r2SCAN gives Co7Cu (space group Imm2) a ΔEf of 0.04 eV atom⁻¹.